Q: What does PBEsol0 give for AgCuSe (Cmcm, orthorhombic) (+5.4% [001]/[100] shear strain)?
A: The theoretical smallest direct gap is 1.305 eV.

Q: What does HSE06@PBE give for MgCl₂ (P4₂/mnm, tetragonal) ((001) in-plane biaxial strain of +2%)?
A: The theoretical smallest direct gap is 5.894 eV.
Experimentally, unstrained MgCl2 (R-3m) has a band gap of 9.2 eV.